Computed values

r2SCAN predicts that tetragonal Hg2ZnSeTe2 in I-4m2 has a unit-cell parameter a of 4.448 Å, a lattice parameter c of 18.88 Å, a calculated density of 7.120 g/cm3 and an average nearest-neighbour interatomic distance of 2.679 Å.
r2SCAN predicts that KLi2SbSe4 in I-42m has a unit-cell parameter a of 7.063 Å, a lattice parameter c of 8.837 Å, a calculated density of 3.696 g/cm3, an average nearest-neighbour interatomic distance of 2.631 Å and a mean separation ⟨d⟩ between selenium and its 3 closest neighbors of 2.600 Å.
Experiment gives ZnSe (F-43m) a density of 5.3 g/cm³ (polycrystal, hot-pressed). r2SCAN predicts that trigonal zinc selenide in P3m1 has a unit-cell parameter a of 4.003 Å, a lattice parameter c of 26.22 Å, a calculated density of 5.270 g/cm3, an average nearest-neighbour interatomic distance of 2.453 Å, a shortest Se–neighbor distance in the first coordination shell of 2.452 Å and a maximum first-shell Se–neighbour separation r_max of 2.459 Å.
r2SCAN gives orthorhombic Hf2CrN3 in Immm (under biaxial strain of +0.75% in the (001) plane) a unit-cell parameter a of 3.148 Å, a unit-cell parameter b of 4.514 Å, a lattice parameter c of 9.313 Å, a calculated density of 11.32 g/cm3, an average nearest-neighbour interatomic distance of 2.177 Å and a shortest Cr–neighbor distance in the first coordination shell of 2.178 Å.
r2SCAN predicts that trigonal InMnVBr6 in P312 has a unit-cell parameter a of 6.778 Å, a lattice parameter c of 6.535 Å, a calculated density of 4.471 g/cm3 and an average nearest-neighbour interatomic distance of 2.658 Å.
r2SCAN predicts that cubic Zn4SnGeO8 in F-43m has a unit-cell parameter a of 8.494 Å, a calculated density of 6.297 g/cm3 and an average nearest-neighbour interatomic distance of 1.928 Å.
HSE06 gives CsKCd2SPo2 in Cm a unit-cell parameter a of 14.94 Å, a unit-cell parameter b of 4.719 Å, a lattice parameter c of 8.867 Å, a calculated density of 5.296 g/cm3, an average nearest-neighbour interatomic distance of 2.866 Å and a conventional unit cell angle β of 121.8 degrees.
r2SCAN predicts that monoclinic TlHfS2Cl in P2_1/m (uniaxial strain ε = +3% along [010]) has a unit-cell parameter a of 8.346 Å, a unit-cell parameter b of 3.810 Å, a lattice parameter c of 8.812 Å, a calculated density of 5.929 g/cm3, an average nearest-neighbour interatomic distance of 2.631 Å and a shortest S–neighbor distance in the first coordination shell of 2.518 Å.
r2SCAN predicts that tetragonal SrGa6 in P4/mmm has a unit-cell parameter a of 4.333 Å, a lattice parameter c of 7.772 Å, a calculated density of 5.757 g/cm3 and an average nearest-neighbour interatomic distance of 2.599 Å.
r2SCAN gives tetragonal Ag2ZnPbS4 in I-4 a unit-cell parameter a of 5.838 Å, a lattice parameter c of 11.13 Å, a calculated density of 5.396 g/cm3 and an average nearest-neighbour interatomic distance of 2.414 Å.
r2SCAN predicts that trigonal MgCdSSe in P3m1 (at p = 3 GPa) has a unit-cell parameter a of 4.119 Å, a lattice parameter c of 20.06 Å, a calculated density of 4.188 g/cm3, an average nearest-neighbour interatomic distance of 2.507 Å, a shortest Cd–neighbor distance in the first coordination shell of 2.506 Å and a maximum first-shell Cd–neighbour separation r_max of 2.582 Å.
r2SCAN gives KCaBi in P4/nmm a unit-cell parameter a of 5.394 Å, a lattice parameter c of 8.426 Å, a calculated density of 3.904 g/cm3, an average nearest-neighbour interatomic distance of 3.342 Å and a mean separation ⟨d⟩ between bismuth and its 5 closest neighbors of 3.292 Å.
HSE06 gives orthorhombic LiFeF4 in Cmmm (uniaxial strain ε = +1.6% along [100]) a unit-cell parameter a of 6.498 Å, a unit-cell parameter b of 6.758 Å, a lattice parameter c of 3.057 Å, a calculated density of 3.434 g/cm3, an average nearest-neighbour interatomic distance of 1.944 Å and a shortest Fe–neighbor distance in the first coordination shell of 1.883 Å.
r2SCAN predicts that tetragonal Hf3Zn2In in P4/mmm (uniaxial strain ε = +1% along [001]) has a unit-cell parameter a of 3.028 Å, a lattice parameter c of 12.41 Å, a calculated density of 11.40 g/cm3, an average nearest-neighbour interatomic distance of 2.895 Å, a shortest In–neighbor distance in the first coordination shell of 3.028 Å and a maximum first-shell In–neighbour separation r_max of 3.183 Å.
r2SCAN predicts that orthorhombic BaAl2Se2Te2 in Cccm (uniaxial strain ε = -2% along [100]) has a unit-cell parameter a of 6.389 Å, a unit-cell parameter b of 11.99 Å, a lattice parameter c of 11.97 Å, a calculated density of 4.380 g/cm3, an average nearest-neighbour interatomic distance of 2.619 Å and a shortest Ba–neighbor distance in the first coordination shell of 3.528 Å.
r2SCAN gives monoclinic BaCaNi in P2_1/m a unit-cell parameter a of 6.127 Å, a unit-cell parameter b of 4.193 Å, a lattice parameter c of 8.385 Å, a calculated density of 3.700 g/cm3, an average nearest-neighbour interatomic distance of 2.814 Å and a conventional unit cell angle β of 100.3 degrees.
r2SCAN gives orthorhombic SnGe8Si3 in Pmm2 a unit-cell parameter a of 4.014 Å, a unit-cell parameter b of 4.017 Å, a lattice parameter c of 17.09 Å, a calculated density of 4.724 g/cm3 and an average nearest-neighbour interatomic distance of 2.442 Å.
r2SCAN gives orthorhombic In2Al2NAs3 in Amm2 a unit-cell parameter a of 4.012 Å, a unit-cell parameter b of 7.858 Å, a lattice parameter c of 11.05 Å, a calculated density of 4.982 g/cm3 and an average nearest-neighbour interatomic distance of 2.267 Å.
As measured, unstrained ZrO2 (baddeleyite, P21/c) has a density of 5.7 g/cm³ (specific gravity). r2SCAN predicts that anatase-type zirconia (under biaxial strain of +1.2% in the (110) plane) has a unit-cell parameter a of 4.008 Å, a lattice parameter c of 10.84 Å, a calculated density of 4.701 g/cm3, an average nearest-neighbour interatomic distance of 2.076 Å, a shortest O–neighbor distance in the first coordination shell of 2.076 Å and a maximum first-shell O–neighbour separation r_max of 2.168 Å.
r2SCAN gives Hf2V3Pt in R-3m (-0.75% uniaxial strain along [0001]) a unit-cell parameter a of 5.094 Å, a lattice parameter c of 13.00 Å, a calculated density of 12.03 g/cm3, an average nearest-neighbour interatomic distance of 2.706 Å, a shortest Hf–neighbor distance in the first coordination shell of 2.990 Å and a maximum first-shell Hf–neighbour separation r_max of 3.254 Å.
HSE06 gives BaCa2P2 in P-3m1 a unit-cell parameter a of 4.765 Å, a lattice parameter c of 7.844 Å, a calculated density of 3.009 g/cm3, an average nearest-neighbour interatomic distance of 2.978 Å and a mean separation ⟨d⟩ between barium and its 6 closest neighbors of 3.416 Å.
r2SCAN predicts that CaIrCoSi2 in I-4m2 has a unit-cell parameter a of 3.978 Å, a lattice parameter c of 9.987 Å, a calculated density of 7.299 g/cm3 and an average nearest-neighbour interatomic distance of 2.483 Å.
PBEsol gives orthorhombic BaPdSi3 in Fmm2 a unit-cell parameter a of 6.182 Å, a unit-cell parameter b of 6.192 Å, a lattice parameter c of 10.07 Å, a calculated density of 5.652 g/cm3, an average nearest-neighbour interatomic distance of 2.639 Å and a mean separation ⟨d⟩ between silicon and its 4 closest neighbors of 2.535 Å.
r2SCAN predicts that CdHg3Te4 in I-42m has a unit-cell parameter a of 6.569 Å, a lattice parameter c of 13.14 Å, a calculated density of 7.173 g/cm3, an average nearest-neighbour interatomic distance of 2.842 Å, a shortest Te–neighbor distance in the first coordination shell of 2.840 Å and a maximum first-shell Te–neighbour separation r_max of 2.846 Å.
r2SCAN predicts that hexagonal NiIn in P6_3/mmc has a unit-cell parameter a of 4.001 Å, a lattice parameter c of 4.998 Å, a calculated density of 8.316 g/cm3, an average nearest-neighbour interatomic distance of 2.563 Å and a mean separation ⟨d⟩ between indium and its 6 closest neighbors of 2.626 Å.
HSE06 predicts that monoclinic CdZn3Se3Te in Cm (uniaxial strain ε = -1.5% along [001]) has a unit-cell parameter a of 15.56 Å, a unit-cell parameter b of 4.188 Å, a lattice parameter c of 7.141 Å, a calculated density of 5.406 g/cm3, an average nearest-neighbour interatomic distance of 2.529 Å and a shortest Te–neighbor distance in the first coordination shell of 2.595 Å.
r2SCAN gives trigonal BaMgCu2P2 in P-3m1 (under biaxial strain of +1% in the (11-20) plane) a unit-cell parameter a of 4.091 Å, a lattice parameter c of 7.929 Å, a calculated density of 5.107 g/cm3, an average nearest-neighbour interatomic distance of 2.576 Å, a shortest Cu–neighbor distance in the first coordination shell of 2.360 Å and a maximum first-shell Cu–neighbour separation r_max of 2.378 Å.
In experiments on NaAlSi (P4/nmm), a = 4.122, c = 7.363 Å (anti-PbFCl type, single crystal, single-crystal XRD). PBEsol gives tetragonal NaAlSi in P4/nmm a unit-cell parameter a of 4.106 Å, a lattice parameter c of 7.297 Å, a calculated density of 2.107 g/cm3 and an average nearest-neighbour interatomic distance of 2.744 Å.
r2SCAN gives cubic V2MoCr in Fm-3m a unit-cell parameter a of 5.966 Å, a calculated density of 7.816 g/cm3 and an average nearest-neighbour interatomic distance of 2.583 Å.
Experimentally, Cu2ZnSiS4 (orthorhombic, Pmn21) has a density of 3.94 g/cm³. r2SCAN gives stannite-type copper zinc silicon sulfide a unit-cell parameter a of 5.225 Å, a lattice parameter c of 10.48 Å, a calculated density of 4.047 g/cm3 and an average nearest-neighbour interatomic distance of 2.210 Å.
HSE06 predicts that tetragonal CaRuO4 in I4_1/a has a unit-cell parameter a of 5.205 Å, a lattice parameter c of 11.58 Å, a calculated density of 4.344 g/cm3 and an average nearest-neighbour interatomic distance of 1.876 Å.
r2SCAN predicts that tetragonal SrCaAg2 in P4/mmm has a unit-cell parameter a of 3.826 Å, a lattice parameter c of 7.469 Å, a calculated density of 5.216 g/cm3 and an average nearest-neighbour interatomic distance of 3.227 Å.